DFT results

MACE-MPA-0 (machine-learned potential) predicts that rhombohedral In4AlGa3O12 (space group R3) has a shear modulus (Hill average) of 75.33 GPa, a Young's modulus (Hill average) of 197.8 GPa, a highest zone-centre vibration of the computed cell of 622.2 cm⁻¹, a Poisson's ratio (Hill average) of 0.313, a longitudinal speed of sound in a polycrystal of 6.536 km/s and a transverse speed of sound in a polycrystal of 3.409 km/s.